formula	symmetry	case	theory	remark	highest Γ-point phonon frequency [cm⁻¹]
Pd3Si2	R-3m	-2.4% (0001) biaxial strain	DFT (PBEsol)	without LO-TO splitting	397
M'-type GdTaO4	-	-	DFT (r2SCAN)	without LO-TO splitting	808